Simulation summary

Compound & System & Functional & Result \\
\hline
β-Si3N4(0001) with 6.0 NH2 and 6.0 NH per nm² & reaction N-SiH(NMe2)2* + N2H4 → N-SiH(NMe2)(NHNH2)* + HNMe2 (co-reactant's ligand exchange; following N-H* + SiH(NMe2)3 → N-SiH(NMe2)2* + HNMe2; the grafted Si is bonded to one NH of the surface), 1.50 nm² cell & r2SCAN+rVV10 & zero-point vibrational energy (ZPVE) correction to the barrier height, measured from the adsorbed state -0.10 eV; zero-point vibrational contribution to the energy of the activated complex, relative to the separated reactants -0.04 eV; zero-point correction to E_ads before reaction 0.05 eV; zero-point vibrational energy (ZPVE) correction to the reaction energy between separated reactants and separated products 0.01 eV \\
bare Mo(110) & reaction TiCl3* → TiCl2* + Cl* (further dissociation; following TiCl4 → TiCl3* + Cl*; the grafted Ti is bonded to three Mo of the surface), 1.12 nm² cell & r2SCAN+rVV10 & ΔZPE‡ 0.00 eV; zero-point vibrational energy (ZPVE) correction to the reaction energy 0.01 eV \\
bare Si(001)-2×1 surface with one Ga atom occupying the closest equivalent top-layer position that has no bond to the site & reaction AsH3(g) → AsH2* + H* (dissociative adsorption) at the two atoms of one dimer (bare Si and bare Si), 2.36 nm² supercell & r2SCAN+rVV10 & zero-point vibrational energy (ZPVE) correction to the barrier height, measured from the adsorbed state -0.08 eV; zero-point vibrational contribution to the energy of the activated complex, relative to the separated reactants -0.01 eV; zero-point correction to E_ads before reaction 0.07 eV; zero-point vibrational energy (ZPVE) correction to the reaction energy of the product relative to the separated reactants 0.07 eV \\
mono-H-terminated Si(100)-(2×1) (one H bonded to each dimer atom) & etch step H2O2(g) → H2O (near the surface, with no covalent bond to it) + O (on the site's own Si and its neighbour Si), with the surface's Si-Si (the named bond) parted (the first reaction of H2O2 near the Si-Si dimer bond of (*Si)2(*SiH)Si(OH)), 1.18 nm² supercell & r2SCAN+rVV10 & ΔZPE of activation from the adsorbed state -0.04 eV; zero-point contribution to the energy of the transition state above the separated reactants 0.02 eV; ΔZPE of adsorption before reaction 0.06 eV; zero-point vibrational energy correction to the reaction energy, separated reactants to product 0.06 eV \\